Simulation summary

the aqueous cleavage of the Ge-O bond of GeH3-OH by water, 3 further explicit waters, in pure water, associative path
functional: DLPNO-CCSD(T)/CBS//B3LYP-D4 plus ωB97M-V/SMD solvation
remark: this method missed its lab check; in ωB97M-V/SMD it lies below a neighboring minimum, so is no barrier from that side
relative Gibbs free energy of TS1 (Ge-O bond forming and 2 H transfers, 25 °C, separated reactants set to zero): 107.4 kJ/mol

rock-salt Al0.67Sc0.33N co-doped with 2.08 at.% Ca and 2.08 at.% Ti (cation basis), stress-free, one quasi-random Al30Sc16TiCaN48 cell
functional: r²SCAN+rVV10
remark: not checked against measurements
cell length a: 4.235 angstrom